Simulation summary

Compound	Space group	Case	Functional	Remark	Result
H/Ru(0001) (1 ML, fcc hollow)	-	C atom (in a molecule with no bond to the surface; bonded to 3 H and N; one of 2 alike) of intact adsorbed SiMe3(NMe2), coverage 0.99 × 10¹⁴ cm⁻²	r2SCAN on r2SCAN+rVV10 geometries	-	Bader charge of C (ground state) 0.39 e; Bader charge of C (with the core hole, counting its charge) -0.76 e; adsorbate's gain of Bader electrons with the core hole (which overstates the charge transfer) 0.22
ZnO	P63mc	wurtzite structure, under a constant hydrostatic pressure of 4 GPa, in tension along [2-1-10], other stresses relaxed, stress and strain counted from the hydrostatic state	r²SCAN	-	strain enthalpy (at 15% tensile strain) 72.1 meV/atom; strain enthalpy (at 15.4% tensile strain) 75.5 meV/atom; strain enthalpy (at 15.8% tensile strain) 78.9 meV/atom; strain enthalpy (at 17.5% tensile strain) 91.6 meV/atom
F-terminated α-Al₂O₃(0001) (15.3 F/nm²)	-	reaction Al* + 3 F* + 3 CF3COOH(g) → Al vacancy + Al(CF3COO)3(g) + 3 HF(g) at a top Al atom (originally bonded to 3 O and 3 F), 1.37 nm² supercell	r2SCAN+rVV10	this method missed its lab check on which materials etch	overall reaction energy per atom removed 4.78 eV
reaction Ir(MeCp)(cod)* → Ir(cyclo[C(CH2)CHCHCHCH])(cod)* + H* on Ir(111) precovered with 3.7 NH per nm²	-	1.61 nm² cell, cod: 1,5-cyclooctadiene	rev-vdW-DF2	this method missed its lab check on clean surfaces' barriers; the layer has a lower arrangement that the search missed; the search may have missed a lower arrangement of the layer	activation barrier from the adsorbed reactant 1.20 eV
diamond-cubic Ge	Fd-3m	Ag on Ge's site, in its lowest form at each charge	HSE	the spin is unsure; a charge isn't stable at this strain	change in formation energy at -2% biaxial strain in the (001) plane in the most favourable orientation (charge 0) 51 meV; change in formation energy at +2% biaxial strain in the (001) plane in the most favourable orientation (charge 0) -105 meV
interstitial O near the interface of amorphous ZrO2 on amorphous SiO2	-	0.6 Å into the amorphous ZrO2 from interface 1, bonded to 2 O at charge +2, bonded to 2 Si + 1 Zr at charge -2	r²SCAN	one site in one model; a metastable level in HSE06; the defect moves or rebonds away from this site; the same calculation in HSE06 missed its lab check	transition level above valence band of amorphous ZrO2 (+1/0) 0.73 eV
the aqueous cleavage of the Si-O bond of Si(OH)3-OB(OH)3⁻ (a cluster model of borosilicate glass) by water (helped by NH3)	-	3 further explicit waters, etchant at 1 mol/L, associative path	ωB97M-V/SMD//B3LYP-D4	this method missed its lab check	electronic energy of the reactant complex relative to the separated reactants -54.3 kJ/mol; electronic energy of the first transition state relative to the separated reactants (Si-O forms and H transfer) -9.3 kJ/mol; electronic energy of the first intermediate relative to the separated reactants (adduct) -26.9 kJ/mol; electronic energy of the second transition state relative to the separated reactants (H transfer) -18.1 kJ/mol; electronic energy of the second intermediate relative to the separated reactants (adduct) -31.1 kJ/mol; electronic energy of the third transition state relative to the separated reactants (Si-O breaks) -26.5 kJ/mol
substitutional defect Si_Ga in an unsupported GaTe sheet one monolayer thick	-	-	r2SCAN+rVV10	not checked against measurements	formation energy when neutral (from diamond-structure Si and solid Ga) 1.94 eV